crystal & space group & system & theory & remark & result \\
\hline
hydroxylated monoclinic HfO2(-111), with 2.3 terminal OH and 2.3 bridging OH per nm² & - & Se atom (in HSe; bonded to H, and to Hf of the surface; accepting an H bond from O) of reacted H2Se (split into HSe (on Hf) and H (on O)), coverage 0.76 per nm² & PBEsol ΔSCF on r²SCAN+rVV10 geometries & its lab check passed, but had no case like this; its calibration, in a metal, may not carry over; other products may be lower & Se 3d5/2 BE (vs. E$_{vac}$ of the adsorbate-free surface, one-point calibration to experiment) 58.83 eV \\
vanadium disilicide & P6$_{2}$22 & interstitial H (H$_{i}$), most stable site, H taken from H2 gas & r²SCAN+rVV10 on rescaled r²SCAN geometries & not checked against measurements & solution energy E$_{sol}$ excluding zero-point energy 0.90 eV; ZPE-corrected solution energy (ZPE from r2SCAN) 0.99 eV \\
an N vacancy near the interface of SiO2 on Si3N4 & - & 1.1 Å into the amorphous Si3N4 from interface 2, at a site bonded to 3 Si & HSE06 & one site in one model; the defect moves or rebonds away from this site & net spin moment of the cell at charge 0 1 Bohr magnetons; d$_{min}$(Si–Si) across the vacancy, q = 0 2.75 angstrom; largest local magnetic moment by Hirshfeld analysis, on Si, charge state 0 0.43 Bohr magnetons \\
4H-SiC & P63mc & O on C's site next to interstitial H, 4H polytype, charge 0, spin 1/2, on the quasi-cubic site of C, about C1 symmetry, nucleus: Si with 1 H at 1.55 Å and 3 C at 1.86 to 1.90 Å, 3.29 Å from the atom with the most spin & PBEsol on HSE06 geometries & this charge is never the stable one; the isotropic part lacks core polarization & isotropic hyperfine interaction with the ²⁹Si nucleus -193 MHz; anisotropic ²⁹Si hyperfine constant b (A∥ = a + 2b) -18.8 MHz \\
CH$_{2}$OH on F-precovered Mo(110) (10.7 F/nm²) & - & 1.12 nm² cell & rev-vdW-DF2 & the layer rearranges into a higher form than its reference, and a lower one may exist; the layer has a lower arrangement that the search missed & q$_{ads}$ (Bader) -0.24 e; change in work function due to adsorption -0.21 eV; highest harmonic wavenumber of the adsorbate 3303 cm^-1 \\
reaction Ru(EtCp)* + H* → Ru* + EtCpH* on Ru(10-11) & - & EtCpH: 1-ethylcyclopentadiene & harmonic transition-state theory on r²SCAN+rVV10//rev-vdW-DF2 & the same calculation in rev-vdW-DF2 missed its lab check on barriers; the saddle is only one stage's, and another may be higher; DFT didn't follow the whole path & log10(k$_{f}$/s⁻¹) at 200 °C, per site at unit coverages -14.0; log10(k$_{f}$/s⁻¹) at 300 °C, per site at unit coverages -9.5; log10(k$_{f}$/s⁻¹) at 400 °C, per site at unit coverages -6.4; log10 of the backward rate constant in site⁻¹ s⁻¹ at 300 °C and unit coverages -3.7 \\
AbA BcB CaC AbA BcB CaC homostructure of 6 MoS$_{2}$ layers & - & sites lettered from the bottom, anions in capitals & LDA & not checked against measurements & lattice constant set equal to that of the freestanding monolayer 3.120 angstrom; ΔV (top vacuum − bottom vacuum) -418.4 mV; P_2D (out of plane, positive upward) -3.705 pC/m \\
post-reaction complex for the gas-phase silyl transfer Hf(CH$_{3}$O)$_{4}$ + Si$_{2}$H$_{6}$ → Hf(CH$_{3}$O)$_{3}$(SiH$_{3}$) + SiH$_{3}$OCH$_{3}$ & - & singlet & ωB97X-D3(BJ) & - & Si-O internuclear distance for the bond formed in going from reactants to products 1.75 angstrom; MBO of the Si–O bond that forms in the reaction 0.76 \\
alpha-quartz SiO2 & P3221 & B on Si's site next to Ga on Si's site, charge -1, spin 1/2, about C1 symmetry, nucleus: O with 1 B at 1.53 Å and 1 Ga at 1.91 Å, with the most spin & HSE06 & - & ¹⁷O principal hyperfine coupling constant (smallest in magnitude) 75.9 MHz; principal component of A(¹⁷O) with the second-largest magnitude 78.2 MHz; ¹⁷O principal hyperfine coupling constant (largest in magnitude) -315 MHz; core spin-polarisation contribution to A$_{iso}$(¹⁷O) 110 MHz \\
amorphous InGaZnO4 (cooled at 3 K/ps) & - & O atom (neighbours Ga at 1.81 Å (which has 4 O), Zn at 1.97 Å (5 O), In at 2.05 Å (4 O); 3.57 Å from the defect) at an O vacancy holding one H (charge 0; as H on metal; the missing O was bonded to 2 In, 1 Ga and 1 Zn; nearest metals In at 1.6 Å, Ga at 2.3 Å, Zn at 2.3 Å, In at 2.4 Å and Ga at 3.4 Å) & LAK on r²SCAN geometries & a learned potential made the glass; it may ionize in a larger cell; this form is never the stable one in HSE06 & N$_{s}$↑ − N$_{s}$↓ in the atom's PAW sphere 0.006 electrons; p-projected spin density integrated over the atomic PAW sphere 0.061 electrons \\
gas-phase reaction MoCl5(NH2Me) → MoCl5 + MeNH2 & - & - & ωB97M(2)//PBE0-D3(BJ) & this method missed its lab check & BDE_298 124.9 kJ mol⁻¹ \\
gaseous Hf(NEtMe)2⁻ & - & doublet, anion of: bis(ethylmethylamido)hafnium & ωB97X-D3(BJ) & more diffuse functions might bind the anion more & zero-point energy E$_{ZP}$ 5.958 eV \\
interstitial Mg in a-SiN:H with 20 at.% H & - & charge 0, mean over cells & PBEsol on r²SCAN geometries & not checked against measurements; the glass is a bond-switching model; the guest binds to a flaw of the glass in some cells; a lower path may be missing & barrier for 10 Å migration out of its deepest site 2.76 eV \\
gas-phase dissociative electron attachment e⁻ + InH(NMe3) → InH⁻ + NMe3 & - & - & CCSD(T)//ωB97X-D3(BJ) & not checked against measurements & E$_{th}$ (thermochemical, 0 K) 0.27 eV \\
CH$_{3}$O adlayer on Si-terminated TaSi$_{2}$(10$\bar{1}$2) & - & 1.53 nm² cell & rev-vdW-DF2 & not checked against measurements; the surface itself rearranges & adlayer energy of formation normalized per adsorbate, 9.2 adsorbates per nm², reference gases CH$_{4}$, H$_{2}$O and H$_{2}$ 0.24 eV \\
gaseous cyclo[C(CH2CH3)CH2CH2CH2CH2CH] & - & 10 Pa in 100 Pa of N2 & unimolecular rate theory on ωB97M(2)//PBE0-D3(BJ) & the same calculation in ωB97M-V missed its lab check on main-group rates; faster routes may be missing & decadic logarithm of the maximum total rate coefficient for single-step unimolecular decomposition in s⁻¹ at 100 °C -24.2; decadic logarithm of the maximum total rate coefficient for single-step unimolecular decomposition in s⁻¹ at 200 °C -16.2; decadic logarithm of the maximum total rate coefficient for single-step unimolecular decomposition in s⁻¹ at 300 °C -10.3; decadic logarithm of the maximum total rate coefficient for single-step unimolecular decomposition in s⁻¹ at 400 °C -6.0; lower bound on decomposition temperature T$_{dec}$, defined by a total one-step unimolecular rate of 0.01 s⁻¹ 525 °C \\